| formula | symmetry | functional | maximum altermagnetic spin splitting [eV] | mean altermagnetic spin-splitting energy ⟨ΔE⟩ [eV] | E(lowest non-altermagnetic order) − E(lowest altermagnetic order) [meV per magnetic atom] |
|---|---|---|---|---|---|
| CuSiO3 | Pnma | r2SCAN+U+rVV10 | 0.19 | 0.024 | 1.6 |
| NiUO4 | I41md | r2SCAN+U | 0.40 | 0.058 | 0.4 |